{"formula": "WMoN", "sg": "P2/m", "xc": "r²SCAN", "formation energy from the elements [eV atom⁻¹]": -0.23}
{"formula": "NaYbS2", "sg": "R-3m", "case": "(11-20) surface, 7.8 Å film", "xc": "HSEsol", "remark": "4f levels left out", "ionization energy [eV]": 5.82}
{"formula": "GeS2Sb2Te2", "sg": "R3m, #160", "case": "free-standing 2D crystal, 2 layers", "xc": "LDA", "remark": "doubtful", "work function [eV]": 6.23}
{"formula": "AlNbCSi", "sg": "R3m", "case": "neutral Si-on-Al antisite, 28-atom cell", "xc": "LDA", "density of electronic states g(E) within roughly 0.4 eV on either side of the Fermi level [states/eV per atom]": 0.282}